crystal	space group	case	method	result	experimental value
FeCo2Rh9	P-3m1	-	DFT-r2SCAN	volumetric mass density 11.40 g/cm³; decomposition energy ΔE_d (compound minus competing phases) 30 meV/atom; energy of cohesion 5.28 eV/atom; density of states at the Fermi energy 0.88 per eV per atom	-
EuMgHg10Se4S8	P1	-	r2SCAN+rVV10	volumetric mass density 7.33 g/cm³; decomposition energy ΔE_d (compound minus competing phases) 82 meV/atom; energy of cohesion 2.44 eV/atom	-
Lu2W3O12	Ia-3d	-	DFT-r2SCAN	volumetric mass density 5.82 g/cm³; energy of cohesion 6.71 eV/atom	-
C4H2B3N3	R3m	-	r2SCAN+rVV10	volumetric mass density 2.30 g/cm³; decomposition energy ΔE_d (compound minus competing phases) 28 meV/atom; energy of cohesion 6.46 eV/atom	-
Pt3Cu4Zn	P63/mmc	-	DFT-r2SCAN	volumetric mass density 14.03 g/cm³; decomposition energy ΔE_d (compound minus competing phases) 78 meV/atom; energy of cohesion 4.46 eV/atom; density of states at the Fermi energy 0.39 per eV per atom	-
Mg2Ir	I4/mmm	-	revTPSS	volumetric mass density 8.10 g/cm³; density of states at the Fermi energy 0.31 per eV per atom	-
aluminum antimonate	P2/c	-	DFT-r2SCAN	volumetric mass density 5.89 g/cm³; decomposition energy ΔE_d (compound minus competing phases) 11 meV/atom; energy of cohesion 5.22 eV/atom	-
Ti2Ir2PtZn	C2/m	-	DFT-r2SCAN	volumetric mass density 14.03 g/cm³; decomposition energy ΔE_d (compound minus competing phases) 16 meV/atom; energy of cohesion 6.00 eV/atom; density of states at the Fermi energy 0.28 per eV per atom	-
columbite-type tin dioxide	-	-	DFT-r2SCAN	volumetric mass density 7.03 g/cm³; decomposition energy ΔE_d (compound minus competing phases) 17 meV/atom; energy of cohesion 4.83 eV/atom	SnO2 (P42/mnm): cohesive energy = 4.76 eV per atom (heats of formation); SnO2 (cassiterite, tetragonal, P42/mnm): density = 6.992 g/cm³ (X-ray)
Cs6SnO	C2/m	-	r2SCAN+rVV10	volumetric mass density 3.36 g/cm³; decomposition energy ΔE_d (compound minus competing phases) 41 meV/atom; energy of cohesion 1.91 eV/atom; density of states at the Fermi energy 0.18 per eV per atom	-
Co8Ni8Ga16H	I4mm	spin-restricted	DFT-r2SCAN	volumetric mass density 9.01 g/cm³; energy of cohesion 3.91 eV/atom; density of states at the Fermi energy 0.77 per eV per atom	-
Ca2Cu6Pt7AuO24	P-1	-	r2SCAN+U	volumetric mass density 9.43 g/cm³; decomposition energy ΔE_d (compound minus competing phases) 60 meV/atom	-
Ag3Fe3Ga2Se8	P-4	-	DFT-r2SCAN	volumetric mass density 5.44 g/cm³; decomposition energy ΔE_d (compound minus competing phases) 52 meV/atom; energy of cohesion 3.44 eV/atom; density of states at the Fermi energy 0.40 per eV per atom	-
Rb3Ga13As10	Pm-3	-	DFT-r2SCAN	volumetric mass density 5.05 g/cm³; decomposition energy ΔE_d (compound minus competing phases) 58 meV/atom; energy of cohesion 3.00 eV/atom; density of states at the Fermi energy 0.03 per eV per atom	-
Cu2Ge2Se3	I213	-	r2SCAN+rVV10	volumetric mass density 5.19 g/cm³; decomposition energy ΔE_d (compound minus competing phases) 135 meV/atom; energy of cohesion 3.62 eV/atom	-
La2Sc2SnGeO	C2/m	-	DFT-r2SCAN	volumetric mass density 5.88 g/cm³; decomposition energy ΔE_d (compound minus competing phases) 3 meV/atom; energy of cohesion 5.33 eV/atom; density of states at the Fermi energy 0.37 per eV per atom	-